Simulation summary

Calculations on the band of the antisymmetric deformation of SiH3 bonded to O (2 modes per cell) at the reacting site after the step O-H* + SiH3(NiPr2) → O-SiH3* + HNiPr2 on amorphous SiO₂ with a surface OH density of 4.1 nm⁻² (1.5 nm² cell) with PBEsol (remark: not checked against measurements; one small patch, and a learned potential made the glass; the product may have lower forms; rough, from few k-points) yield an infrared intensity per cell, sum of the two in-plane polarizations of 49 km/mol.
With rev-vdW-DF2, we obtain for the band of the Si-H stretch of SiH bonded to three Si (2 modes per cell) at the reacting site before the step SiH2Cl2(g) → SiH2Cl* + Cl* (at two bonded surface atoms (bare Si and bare Si)) on Si(110) surface with all other sites capped by H (1.3 nm² cell) (remark: not checked against measurements) an integrated IR absorption intensity per cell, polarised along the surface normal of 18 km/mol.